Computed values

## monoclinic Pd2AuGaO5 [C2/m]
r²SCAN results
formation energy: -0.85 eV/atom

## rhombohedral manganese carbodiimide (11-20) [R-3m]
r²SCAN results
surface energy: 0.58 J/m2

## monoclinic Ba3Ni3As4 [C2/c]
r²SCAN results
formation energy: -0.89 eV/atom

## tetragonal Ba2ReO3N [I4mm]
r²SCAN results
density: 7.85 g/cm³
energy above competing phases: 196 meV/atom
cohesive energy: 5.53 eV/atom
states at Fermi level: 0.40 per eV per atom